First-principles data

crystal; symmetry; system; functional; remark; result
Mg2GeSiO6; P21/c; neutral Si vacancy, 40-atom cell; DD-RSH-CAM; -; "calculated energy separation between the highest filled and lowest empty states 3.614 eV; net μ_spin per cell 4 μB; maximum atom-resolved spin moment 0.779 μB"
palmierite-type Ba3Nb2O8; -; germanium-on-niobium substitution (Ge_Nb), 1/4 substitution; GGA-PBEsol; -; substitution energy E_sub 5.61 eV
tetragonal BaRuRhP2; #119; neutral vacancy on the ruthenium sublattice (V_Ru), 25-atom supercell; HSE; -; density of states within about 0.4 eV of the Fermi energy 0.310 states/eV per atom
tetragonal CaMg5La4; #123; -; r2SCAN+D3(BJ); -; mean atomic volume 30.8 Å³/atom
Al2TaNbO8; Cm; neutral Al vacancy (site 1 of 2), 36-atom cell; DFT-LDA; -; "calculated width of the largest electronic gap close to EF 3.475 eV; calculated energy separation between the highest filled and lowest empty states 0.000 eV"
Sc4Ag2InAl; R-3m; neutral Ag-on-Sc antisite (next to 4 Ag, 3 Al, 1 In and 6 Sc), 32-atom cell; r2SCAN+SOC; -; density of states within about 0.4 eV of the Fermi energy 0.708 states/eV per atom
monoclinic Sc8Pd4AgHgIn2; #10; -; LDA (VWN); doubtful: it includes the strain energy of another functional's geometry; ΔH_mix relative to Sc4Pd2AgIn (R-3m) and Sc4Pd2HgIn (R-3m) 0.191 meV/atom
(001)-oriented tetragonal HfTaGe surface; #129; 22.2 Å thick film; GGA-PBEsol; -; density of states within about 0.2 eV of the Fermi energy 0.766 states/eV per atom